Computed values

Q: What does diffusion Monte Carlo on cohesion (with LDA's fixed nodes) give for monoclinic Li6NBr3 (space group P2_1/c, monoclinic)?
A: The diffusion Monte Carlo cohesive energy is 3.12 eV atom⁻¹.

Task: estimate the diffusion Monte Carlo on cohesion (with LDA's fixed nodes) result for tetragonal caesium perbromate (space group I4_1/amd, tetragonal).
Answer: diffusion Monte Carlo cohesive energy 2.60 eV atom⁻¹

Q: What does diffusion Monte Carlo on cohesion (with LDA's fixed nodes) give for SrSiF6 (space group R-3m)?
A: The diffusion Monte Carlo cohesive energy is 5.34 eV atom⁻¹.

Q: What does diffusion Monte Carlo on cohesion (with LDA's fixed nodes) give for orthorhombic LiCaAs (space group Pnma, orthorhombic)?
A: The diffusion Monte Carlo cohesive energy is 3.35 eV atom⁻¹.

Q: What does diffusion Monte Carlo on cohesion (with LDA's fixed nodes) give for hexagonal Na3Ca4(PO4)3(TeO3) (space group P6_3, hexagonal)?
A: The diffusion Monte Carlo cohesive energy is 5.23 eV atom⁻¹.

Q: What does diffusion Monte Carlo on cohesion (with LDA's fixed nodes) give for orthorhombic BaCaZr2O6 (space group Imm2, orthorhombic)?
A: The diffusion Monte Carlo cohesive energy is 6.72 eV atom⁻¹.

Task: estimate the diffusion Monte Carlo on cohesion (with LDA's fixed nodes) result for rhombohedral CdAl4As4S (space group R3m, rhombohedral).
Answer: diffusion Monte Carlo cohesive energy 3.70 eV atom⁻¹

Q: What does diffusion Monte Carlo on cohesion (with LDA's fixed nodes) give for orthorhombic carbonyl azide (space group Pnma, orthorhombic)?
A: The diffusion Monte Carlo cohesive energy is 4.38 eV atom⁻¹.

Task: estimate the diffusion Monte Carlo on cohesion (with LDA's fixed nodes) result for layered perovskite K2MgF4.
Answer: diffusion Monte Carlo cohesive energy 4.349 eV atom⁻¹

Q: What does diffusion Monte Carlo on cohesion (with LDA's fixed nodes) give for rhombohedral dialuminum trisulfide (space group R-3c, rhombohedral)?
A: The diffusion Monte Carlo cohesive energy is 4.42 eV atom⁻¹.
Experiment gives Al2S3 (P61) a cohesive energy of 4.59 eV per atom (heats of formation).

Q: What does diffusion Monte Carlo on cohesion (with LDA's fixed nodes) give for Ba2SiSe4 (space group P21/m)?
A: The diffusion Monte Carlo cohesive energy is 4.41 eV atom⁻¹.

Task: estimate the diffusion Monte Carlo on cohesion (with LDA's fixed nodes) result for tetragonal LiBeAs (space group P4/nmm, tetragonal).
Answer: diffusion Monte Carlo cohesive energy 3.18 eV atom⁻¹